DFT results

KCuS2 (space group Cmcm), (100) surface, 8.1 Å film by PBEsol+D3(BJ) (remark: doubtful: it includes the strain energy of another functional's geometry) => γ_surf 0.41 J/m^2
GeHfO8TiZr (space group I-4, no. 82), neutral Zr antisite on the Ge site, 60 atoms per supercell, pure elements as reference by SevenNet-0 (machine-learned potential) => formation energy -4.06 eV
HfZrCN (space group R3m), (11-20) surface, 8.2 Å film by GGA-PBE => electronic DOS in a window of about ±0.2 eV centered on the Fermi energy 0.275 states/eV per atom
(11-20)-oriented trigonal barium disilicide surface, 10.1 Å thin film by RPBE+D3 => vacuum work function 2.96 eV